Calculated properties

optB88-vdW//rev-vdW-DF2 predicts that the transfer of one oxygen atom from HCOOH* to the surface, leaving CHOH*, on Rh(111) initially covered with 1.9 Cp rings/nm² (surface cell area 1.57 nm²) (remark: not checked against measurements; an adsorbed state may be short-lived) has a ΔrE for separately adsorbed species of 0.17 eV.

r²SCAN+rVV10 gives the reaction F* + H* → HF(g) (recombinative desorption) at facing atoms of two dimer rows (Si-F and Si-H) on otherwise H-terminated Si(001)-(2×1) (2.36 nm² supercell) (remark: so low a frequency is only rough) a transition-state ν_imag (lower bound) of 101 cm⁻¹.

optB88-vdW//rev-vdW-DF2 gives the splitting of surface-bound SiH2I2 into surface-bound SiH2I and I on the Ni/Si-terminated (111) face of NiSi already carrying 2.6 PF3 adsorbates per square nanometer (surface cell area 1.16 nm²) (remark: the same calculation in rev-vdW-DF2 missed its lab check on clean surfaces' barriers; the layer rearranges into a higher form than its reference, and a lower one may exist) an Ea of the reverse step, with the products adsorbed apart as the reference of 2.05 eV.

ωB97X-D3(BJ) gives the gas-phase protolysis Ru(CH3)Cp(CO)2 + N2H4 → Ru(NH2NH)(CH3)(CO)2 + CpH a S(TS) − S(separated reactants) at 298 K and 1 bar on the singlet spin surface of -176.0 J/(mol K) and a ΔZPVE from the separated reactants to the singlet TS of -8.6 kJ/mol.

DFT (r2SCAN) predicts that a Ga atom (bonded to 5 O; 3.93 Å from the defect) at an O vacancy (charge +2; the missing O was bonded to 2 Ga and 1 Zn; nearest metals Ga at 2.7 Å, Ga at 3.2 Å, Ga at 3.3 Å, Zn at 3.4 Å and Ga at 3.5 Å) in gallium zinc oxide (amorphous, 1 Ga per 1 Zn) (remark: not checked against measurements; a learned potential made the glass; includes a lasting rearrangement of the glass; without the cell's charged background, about 0.2 eV higher per unit of positive charge; with the core hole its sign may differ) has an initial-state ΔBE(Ga 1s) vs. the Ga mean in the defect-free film of 0.07 eV and a Ga 1s BE shift (initial state only, same atom, defective minus pristine) of 0.06 eV.

r²SCAN with a full core hole predicts that an O atom (of a hydroxyl; neighbours Ga at 1.93 Å (which has 5 O), In at 2.30 Å (6 O); H at 0.967 Å; 0.97 Å from the defect) at interstitial H (charge +1; as a hydroxyl; nearest metals Ga at 2.4 Å, In at 2.8 Å, Ga at 2.8 Å, Ga at 3.0 Å and In at 3.1 Å) in amorphous In-Ga-Zn-O (In:Ga:Zn = 1:4:1) (broadened by 1 eV, energy scale aligned to the experimental peak of ZnO) (remark: not checked against measurements; a learned potential made the glass) has a peak absorption cross section at the oxygen K edge (1st peak out of 4) of 1.64 Mb, a peak absorption cross section at the oxygen K edge (2nd peak out of 4) of 0.77 Mb, a σ_peak (O K-edge XAS, peak 3 of 4) of 0.73 Mb and a σ_peak (O K-edge, peak 4 of 4) of 0.47 Mb.

binary-encounter-Bethe (BEB) theory on Hartree-Fock orbitals with an ωB97M-V threshold predicts that gaseous AlMe2(OCH2CF3) (name: dimethyl(2,2,2-trifluoroethoxo)aluminium) (remark: this method missed its lab check) has a maximum total electron-impact ionization cross section of 15.8 Å².

r²SCAN ΔSCF predicts that Y on Al's site next to a vacancy of N in wurtzite AlN (P63mc) (charge +3, atom: Al with 4 N at 1.83 to 2.10 Å and 3 Al at 2.60 Å, 2.7 Å from the defect) (remark: such values missed their lab check, which had only other elements) has an Al 2p core-electron binding energy shift (ΔCEBE) relative to the pristine lattice of 1.73 eV, an initial-state contribution to the Al 2p core-level shift relative to the perfect crystal of 1.75 eV and a final-state relaxation contribution to the Al 2p BE shift from the perfect-lattice value of -0.02 eV.